Calculations on P substituting for S (site 2 of 4) in MgZn4S4Se (Cm) (1 in 12) with GGA-PBEsol (remark: doubtful) yield a net spin magnetisation per cell of 0.370 μ_B and a max. atomic spin moment ms of 0.066 μ_B.

Calculations on an O_i^{0} center in Al2CS (R3m) (28-atom cell, μi = μi(pure element)) with GGA-PBEsol yield a formation energy E_f of -1.49 eV.

Calculations on a 2D sheet of In4TeSeS2 (Pm) (2 layers thick) with r2SCAN+D3(BJ) yield a theoretical smallest direct gap of 1.547 eV.

Calculations on a Zn_Mg^{0} center (site 1 of 2) in Mg2Zn3S5 (Cm) (30-atom cell, μi = μi(pure element)) with GGA-PBE yield a formation energy E_f of 1.19 eV.

Calculations on the (11-20) face of wurtzite InN (P6_3mc) (3.5 Å thick film) with GGA-PBE yield a CBM depth below vacuum of 4.11 eV. In experiments on InN (P63mc), the electron affinity is 5.8 eV (approximate value).

With r²SCAN, we obtain for a V_Al^{0} center (site 3 of 3) in MgAl2 (Cmmm) (36-atom simulation cell) an average displacement of first-nearest-neighbor atoms away from the defect site of -0.033 Å and a greatest distance moved by any host atom of 0.265 Å.

With PET-MAD-S 1.6 (machine-learned potential), we obtain for MgPt3N3F3 (Pm) a V/N of 13.5 Å³ per atom.

Calculations on In2Ga4Al6As3P9 (P1) with PET-OMAD-S (machine-learned potential) yield a V/N of 21.7 Å³ per atom.

Calculations on a 2D sheet of Ca2CuO2Br2 (I4/mmm) (3 layers thick) with r2SCAN+D3(BJ) yield a work function Φ of 5.50 eV.

With DFT-LDA, we obtain for a V_Si^{0} center in MoSiC2 (P6_3mc) (32-atom simulation cell) a density of states N(E) averaged over approximately EF ± 0.4 eV of 0.390 states/eV per atom.

With DFT-LDA, we obtain for Ga substituting for Si in 3C-SiC (F-43m) (1 in 16) (remark: doubtful) a net spin magnetisation per cell of 0.000 μ_B and a max. atomic spin moment ms of 0.000 μ_B.

Calculations on a neutral Si vacancy in SnSi4C5 (I-4) (30-atom cell) with r²SCAN yield a net spin magnetisation per cell of 2 μ_B and a max. atomic spin moment ms of 0.346 μ_B.

Calculations on BiSbSeTe2 (R3m) with PBE+D3(BJ) yield a bulk elastic modulus of 39 GPa.

Calculations on the (001) face of LaGa2 (Imma) (4.2 Å thick film) with vdW-DF-C09 yield a density of states N(E) averaged over approximately EF ± 0.2 eV of 1.128 states/eV per atom.

With PBE+D3(BJ), we obtain for a 2D sheet of bulk Janus 3R-MoSSe (number of layers: 1) (remark: doubtful) a CBM depth below vacuum of 4.30 eV.

With r2SCAN+rVV10, we obtain for NbWMo2O8 (P1) (remark: doubtful: it includes the strain energy of another functional's geometry) a formation energy of -2.22 eV/atom.

Calculations on WMoO6 (Pmc2_1) with DFT-LDA yield a theoretical electronic band gap of 1.29 eV.

With GGA-PBEsol, we obtain for Sb substituting for W in TaWN2 (Pmm2) (25% Sb) a density of states N(E) averaged over approximately EF ± 0.4 eV of 0.333 states/eV per atom.

Calculations on the (111) face of Ge-I (H-terminated 19.7 Å slab) with GGA-PBE yield a CBM depth below vacuum of 3.87 eV.

With PBE0, we obtain for a Te_Se center (next to 4 Zn) in CdZn2Se3 (P3m1) (site fraction 1/12) a theoretical largest gap near EF of 2.409 eV and a theoretical energy gap between occupied and unoccupied states of 2.409 eV.

With GGA-PBE, we obtain for the (010) surface of Sc2TiSiO7 (Cm) (4.4 Å film) an IP of 5.29 eV.

With SevenNet-0 (machine-learned potential), we obtain for AlIn (P4/mmm) a V/N of 22.3 Å³ per atom.

With PET-OMat-S (machine-learned potential), we obtain for the (100) face of La3Sc (Imm2) (7.2 Å thick film) a γ_surf of 0.72 J/m².

Calculations on CdHfO3 (R3c) with MACE-MPA-0 (machine-learned potential) yield a V/N of 13.0 Å³ per atom.